First-principles data

Formula  Space group  Functional  Result  measured
Mn₂NaRbO₄  Pmn2₁, #31  r²SCAN+U+rVV10  net magnetic moment μ 0.00 μB/atom  -
CuRb₃C₄  P6₃/mmc, #194  r2SCAN  cell volume per atom 26.9 Å3/atom  -
LuLaS₃  Cmcm, #63  r2SCAN  density ρ 5.76 g/cc; E_hull (compound itself excluded from the hull) -17 meV atom⁻¹; crystal binding energy relative to isolated atoms 5.87 eV/atom  -
HfCs₂F₆  P3̄m1, #164  an optimally tuned hybrid (PBE-based, with a spin-orbit correction)  computed direct–fundamental bandgap difference (optimally tuned hybrid functional) 0.00 eV  -
RhCs₂H₅  Fmm2, #42  r2SCAN  net magnetic moment μ 0.00 μB/atom  -
AlFe  P4/mmm, #123  r2SCAN  density ρ 5.45 g/cc; E_hull (compound itself excluded from the hull) 44 meV atom⁻¹; crystal binding energy relative to isolated atoms 4.33 eV/atom; density of states at the Fermi level 0.50 per eV per atom  AlFe (Pm-3m): density 5.56 g/cm³
Tm₂TeS₂  Immm, #71  PBEsol  E_form -1.87 eV/atom  -
FeLiF₄  P1̄, #2  r2SCAN  density ρ 3.49 g/cc; E_hull (compound itself excluded from the hull) 20 meV atom⁻¹; crystal binding energy relative to isolated atoms 4.42 eV/atom  -
HSBr  P2₁, #4  HSE06  computed band gap 2.67 eV  -
Mg₃CaSe₄  Pm, #6  HSEsol  computed Eg (direct) 3.39 eV; density ρ 3.20 g/cc; E_hull (compound itself excluded from the hull) 118 meV atom⁻¹  -
BiMnO3  R3m  r²SCAN+U+rVV10  cell volume per atom 12.6 Å3/atom  -
CdUF6  P-6  r2SCAN  largest site-resolved magnetic moment 1.69 μ_B; magnetisation μ0M 0.00 T; lowest energy among non-FM spin configurations, referenced to FM -7 meV per magnetic atom  -
In₂NF₃  I4̄2d, #122  HSE06  computed band gap 1.95 eV  -
P₃N₅H₄Br₆  Cm, #8  r²SCAN+D4  E_form -0.37 eV/atom  -
La2Rh3PtSi4  Ibam  r2SCAN  net magnetic moment μ 0.00 μB/atom  -
AlCaN  P4/nmm, #129  r2SCAN  E_form -0.94 eV/atom  -